Simulation summary

We ran HSE06 + SOC on electrons in KYW2O8 (C2/c) and found that its thermopower at room temperature for a doping level of 1e+18 cm⁻³ is -715 uV/K, its thermopower at room temperature for a doping level of 1e+19 cm⁻³ is -517 uV/K, its thermopower at room temperature for a doping level of 1e+20 cm⁻³ is -319 uV/K and its thermopower at room temperature for a doping level of 1e+21 cm⁻³ is -127 uV/K.
We ran r2SCAN + SOC on electrons in DySI (Pmmn) and found that its thermopower at room temperature for a doping level of 1e+18 cm⁻³ is -613 uV/K, its thermopower at room temperature for a doping level of 1e+19 cm⁻³ is -419 uV/K, its thermopower at room temperature for a doping level of 1e+20 cm⁻³ is -253 uV/K and its thermopower at room temperature for a doping level of 1e+21 cm⁻³ is -116 uV/K.
When p-type carriers in cubic cesium tin bromide (#221) is calculated with HSE06 + SOC, the thermopower at room temperature for a doping level of 1e+18 cm⁻³ is 134 uV/K and the thermopower at room temperature for a doping level of 1e+19 cm⁻³ is 46 uV/K.
When n-type carriers in CaMg2CrN4 (#31) is calculated with HSE06 + SOC, the thermopower at room temperature for a doping level of 1e+18 cm⁻³ is -715 uV/K, the thermopower at room temperature for a doping level of 1e+19 cm⁻³ is -517 uV/K, the thermopower at room temperature for a doping level of 1e+20 cm⁻³ is -320 uV/K and the thermopower at room temperature for a doping level of 1e+21 cm⁻³ is -131 uV/K.
When electrons in AgZnGaTe3 (Cm) is calculated with HSE06 + SOC, the thermopower at room temperature for a doping level of 1e+18 cm⁻³ is -240 uV/K, the thermopower at room temperature for a doping level of 1e+19 cm⁻³ is -128 uV/K and the thermopower at room temperature for a doping level of 1e+20 cm⁻³ is -68 uV/K.
When p-type carriers in Bi6SeO12 (#148) is calculated with r2SCAN + SOC, the thermopower at room temperature for a doping level of 1e+18 cm⁻³ is 652 uV/K, the thermopower at room temperature for a doping level of 1e+19 cm⁻³ is 455 uV/K, the thermopower at room temperature for a doping level of 1e+20 cm⁻³ is 262 uV/K and the thermopower at room temperature for a doping level of 1e+21 cm⁻³ is 102 uV/K.
When n-type carriers in CaNb2O4 (#57) is calculated with r2SCAN + SOC, the thermopower at room temperature for a doping level of 1e+18 cm⁻³ is -616 uV/K, the thermopower at room temperature for a doping level of 1e+19 cm⁻³ is -419 uV/K, the thermopower at room temperature for a doping level of 1e+20 cm⁻³ is -233 uV/K and the thermopower at room temperature for a doping level of 1e+21 cm⁻³ is -79 uV/K.
We ran r2SCAN + SOC on holes in Ba2GeTe2S2 (P21/m) (remark: The undoped crystal's own electrons and holes change the coefficient by 10 μV/K or more up to 10¹⁸ per cm³ at 900 K, and the second set's often at heavier doping and lower temperature too. Those values hang on the gap, and on giving electrons and holes the same relaxation time. r2SCAN usually makes a gap too narrow. HSE06 gives these bands a gap of 1.49 eV) and found that its thermopower at room temperature for a doping level of 1e+18 cm⁻³ is 433 uV/K, its thermopower at room temperature for a doping level of 1e+19 cm⁻³ is 242 uV/K, its thermopower at room temperature for a doping level of 1e+20 cm⁻³ is 92 uV/K and its thermopower at room temperature for a doping level of 1e+21 cm⁻³ is 19 uV/K.
We ran r2SCAN + SOC on n-type carriers in Ca2MgBi2 (#36) (remark: The undoped crystal's own electrons and holes change the coefficient by 10 μV/K or more up to 10¹⁸ per cm³ at 300 K, up to 10¹⁹ at 600 K and up to 10¹⁹ at 900 K, and the second set's often at heavier doping and lower temperature too. Those values hang on the gap, and on giving electrons and holes the same relaxation time. r2SCAN usually makes a gap too narrow. HSE06 gives these bands a gap of 0.20 eV) and found that its thermopower at room temperature for a doping level of 1e+18 cm⁻³ is -314 uV/K, its thermopower at room temperature for a doping level of 1e+19 cm⁻³ is -201 uV/K and its thermopower at room temperature for a doping level of 1e+20 cm⁻³ is -63 uV/K.
We ran HSE06 + SOC on n-type carriers in AgInGeSe4 (#82) and found that its thermopower at room temperature for a doping level of 1e+18 cm⁻³ is -260 uV/K, its thermopower at room temperature for a doping level of 1e+19 cm⁻³ is -98 uV/K and its thermopower at room temperature for a doping level of 1e+20 cm⁻³ is -27 uV/K.
When p-type carriers in Zn2InAsO6 (#15) is calculated with r2SCAN + SOC, the thermopower at room temperature for a doping level of 1e+18 cm⁻³ is 714 uV/K, the thermopower at room temperature for a doping level of 1e+19 cm⁻³ is 518 uV/K, the thermopower at room temperature for a doping level of 1e+20 cm⁻³ is 331 uV/K and the thermopower at room temperature for a doping level of 1e+21 cm⁻³ is 183 uV/K.
We ran HSE06 + SOC on n-type carriers in ZnBeS2 (#26) and found that its thermopower at room temperature for a doping level of 1e+18 cm⁻³ is -501 uV/K, its thermopower at room temperature for a doping level of 1e+19 cm⁻³ is -306 uV/K, its thermopower at room temperature for a doping level of 1e+20 cm⁻³ is -138 uV/K and its thermopower at room temperature for a doping level of 1e+21 cm⁻³ is -50 uV/K.
We ran r2SCAN + SOC on holes in Ba2Sc2(B2O5)(BO3)2 (C2/c) and found that its thermopower at room temperature for a doping level of 1e+18 cm⁻³ is 682 uV/K, its thermopower at room temperature for a doping level of 1e+19 cm⁻³ is 484 uV/K, its thermopower at room temperature for a doping level of 1e+20 cm⁻³ is 287 uV/K and its thermopower at room temperature for a doping level of 1e+21 cm⁻³ is 101 uV/K.
We ran r2SCAN + SOC on n-type carriers in Sr3SiO (#74) (remark: The undoped crystal's own electrons and holes change the coefficient by 10 μV/K or more up to 10¹⁸ per cm³ at 600 K and up to 10¹⁹ at 900 K, and the second set's often at heavier doping and lower temperature too. Those values hang on the gap, and on giving electrons and holes the same relaxation time. r2SCAN usually makes a gap too narrow. HSE06 gives these bands a gap of 0.58 eV) and found that its thermopower at room temperature for a doping level of 1e+18 cm⁻³ is -362 uV/K, its thermopower at room temperature for a doping level of 1e+19 cm⁻³ is -180 uV/K and its thermopower at room temperature for a doping level of 1e+20 cm⁻³ is -62 uV/K.
When p-type carriers in Sr2CdAs2 (#36) is calculated with HSE06 + SOC, the thermopower at room temperature for a doping level of 1e+18 cm⁻³ is 410 uV/K, the thermopower at room temperature for a doping level of 1e+19 cm⁻³ is 224 uV/K, the thermopower at room temperature for a doping level of 1e+20 cm⁻³ is 98 uV/K and the thermopower at room temperature for a doping level of 1e+21 cm⁻³ is 36 uV/K.
We ran r2SCAN + SOC on electrons in Ba3(PO4)2 (R-3m) and found that its thermopower at room temperature for a doping level of 1e+18 cm⁻³ is -624 uV/K, its thermopower at room temperature for a doping level of 1e+19 cm⁻³ is -426 uV/K, its thermopower at room temperature for a doping level of 1e+20 cm⁻³ is -230 uV/K and its thermopower at room temperature for a doping level of 1e+21 cm⁻³ is -73 uV/K.